[DFT (PBEsol)] rhombohedral BaCaGaPd in No. 160: elastic modulus C33 = 18.51 GPa, elastic modulus C44 = 7.25 GPa, direction-averaged Drude plasma frequency = 3.347 eV, Drude plasma frequency for light polarized in the basal plane = 3.628 eV, intraband plasma energy for polarisation parallel to the c axis = 2.700 eV, ρ0λ averaged over transport directions = 18.84 10⁻¹⁶ Ω m²
[DFT (PBEsol)] hexagonal Ru6VW in No. 187: elastic modulus C33 = 581.8 GPa, elastic modulus C44 = 157.9 GPa, Poisson's ratio (Hill) = 0.291, longitudinal acoustic velocity (polycrystalline average) = 6.433 km s⁻¹, speed of sound (shear waves, polycrystal) = 3.495 km s⁻¹, Debye characteristic temperature from elastic data = 486.4 K